ScZrCu2 (space group Fm-3m) by r2SCAN meta-GGA -> transport spin polarisation Pt (negative for minority spin) 0.00 %, ωp,min over all directions 4.36 eV, ħω_p (largest principal component) 4.36 eV, product of bulk resistivity and electron mean free path 9.9 10⁻¹⁶ Ω m², resistivity × electron MFP, best axis 9.9 10⁻¹⁶ Ω m², product of bulk resistivity and mean free path along the least favourable axis 9.9 10⁻¹⁶ Ω m²
InGa7N8 (space group Cm) by r2SCAN meta-GGA -> crystallographic density Dx 6.26 g cm⁻³, energy above the convex hull of competing phases 30 meV atom⁻¹, energy of cohesion 4.34 eV atom⁻¹